| crystal | system | method | remark | ΔEf [Ru(s), CH4(g), NH3(g), H2(g) reference] [eV] |
|---|---|---|---|---|
| Ru(Me-amd) adsorbed on Ru(0001) | Me-amd: N,N'-dimethylacetamidinate | rev-vdW-DF2 | this method missed its lab check | 4.09 |